Simulation summary

With r2SCAN+rVV10+SOC, we obtain for a two-dimensional crystal of MoS2 a lowest q = 0 optical phonon frequency ν_opt (minus sign if imaginary) of 285.3 cm⁻¹.
Calculations on fluorite-type SnO2 (in the unit cell of ZrO2) with MACE-MPA-0 (machine-learned potential) yield a lowest q = 0 optical phonon frequency ν_opt (minus sign if imaginary) of 274.9 cm⁻¹.
Calculations on alpha-Zr in P63/mmc (ε_biax = +3% in the (10-10) plane) with PET-OMat-S (machine-learned potential) yield a lowest q = 0 optical phonon frequency ν_opt (minus sign if imaginary) of 58.12 cm⁻¹.
With r2SCAN meta-GGA, we obtain for monoclinic MoW2Si6 in C2/m (ε_biax = +1% in the (010) plane) a lowest q = 0 optical phonon frequency ν_opt (minus sign if imaginary) of 129.2 cm⁻¹.
Calculations on a two-dimensional crystal of CdSnSSe with GGA-PBEsol yield a lowest q = 0 optical phonon frequency ν_opt (minus sign if imaginary) of 60.56 cm⁻¹.
With PET-OMAD-S (machine-learned potential), we obtain for hexagonal AlB2 in P6/mmm (in the unit cell of MgB2) a lowest q = 0 optical phonon frequency ν_opt (minus sign if imaginary) of 194.4 cm⁻¹.
With GGA-PBEsol, we obtain for tetragonal Cu2CN2 in I4/mmm (ε_biax = -0.75% in the (100) plane) a lowest q = 0 optical phonon frequency ν_opt (minus sign if imaginary) of 51.82 cm⁻¹.
Calculations on rhombohedral CrTiC2 in R-3m (-3.6% strain along [0001], no Poisson relaxation) with GGA-PBEsol yield a lowest q = 0 optical phonon frequency ν_opt (minus sign if imaginary) of 210.6 cm⁻¹.
Calculations on rock-salt TiN in Fm-3m (+1.5% (001) biaxial strain, out-of-plane dimension fixed) with DFT-LDA yield a lowest q = 0 optical phonon frequency ν_opt (minus sign if imaginary) of 507.3 cm⁻¹.
Calculations on L12 InMg3 with GGA-PBE yield a lowest q = 0 optical phonon frequency ν_opt (minus sign if imaginary) of 123.7 cm⁻¹.
Calculations on a two-dimensional crystal of BiInPBr with GGA-PBE yield a lowest q = 0 optical phonon frequency ν_opt (minus sign if imaginary) of 51.07 cm⁻¹.
With GGA-PBEsol, we obtain for a two-dimensional crystal of PbO (uniaxial ε = +2% along the shortest lattice translation) (remark: doubtful) a lowest q = 0 optical phonon frequency ν_opt (minus sign if imaginary) of 28.49 cm⁻¹.
Calculations on cubic Al3ScN4 in Pm-3m (pressure: 12 GPa) with GGA-PBE yield a lowest q = 0 optical phonon frequency ν_opt (minus sign if imaginary) of 263.2 cm⁻¹, a mean electronic dielectric constant ε∞ of 6.469, a mean long-wavelength refractive index of 2.543 and a birefringence n∥ − n⊥ relative to the optic axis of 0.000.
With SevenNet-0 (machine-learned potential), we obtain for rhombohedral Sb in R-3m (+2% (0001) biaxial strain, out-of-plane dimension fixed) a lowest q = 0 optical phonon frequency ν_opt (minus sign if imaginary) of 90.19 cm⁻¹.
With GFN1-xTB (tight binding), we obtain for cubic Si5Ge3 in P-43m (pressure: 2 GPa) a lowest q = 0 optical phonon frequency ν_opt (minus sign if imaginary) of 72.06 cm⁻¹.
With GGA-PBEsol, we obtain for hexagonal LaMg2Te3F in P-6m2 (ε_biax = +1.6% in the (0001) plane) a lowest q = 0 optical phonon frequency ν_opt (minus sign if imaginary) of 63.24 cm⁻¹ and a mean electronic dielectric constant ε∞ of 8.656.
With GGA-PBEsol, we obtain for monoclinic InCu2ScO4 in P2/m a lowest q = 0 optical phonon frequency ν_opt (minus sign if imaginary) of 39.58 cm⁻¹.
Calculations on trigonal SiGe in P3m1 with DFT-LDA yield a lowest q = 0 optical phonon frequency ν_opt (minus sign if imaginary) of 63.64 cm⁻¹.
With Stillinger-Weber (force field), we obtain for wurtzite CdS in P63mc (+2% (10-10) biaxial strain, out-of-plane dimension fixed) a lowest q = 0 optical phonon frequency ν_opt (minus sign if imaginary) of 93.79 cm⁻¹.
Calculations on trigonal SnSi3 in P3m1 with GGA-PBE yield a lowest q = 0 optical phonon frequency ν_opt (minus sign if imaginary) of 69.53 cm⁻¹.
With GGA-PBEsol, we obtain for beta-AgI a lowest q = 0 optical phonon frequency ν_opt (minus sign if imaginary) of 19.29 cm⁻¹.
With PBE+D3(BJ), we obtain for β-GaS a lowest q = 0 optical phonon frequency ν_opt (minus sign if imaginary) of 22.97 cm⁻¹.
With GGA-PBE, we obtain for a two-dimensional crystal of HfSe2 (+0.8% equibiaxial in-plane strain) a lowest q = 0 optical phonon frequency ν_opt (minus sign if imaginary) of 89.95 cm⁻¹.
With GGA-PBE, we obtain for AuCuIn2 in P-3m1 a lowest q = 0 optical phonon frequency ν_opt (minus sign if imaginary) of 83.82 cm⁻¹.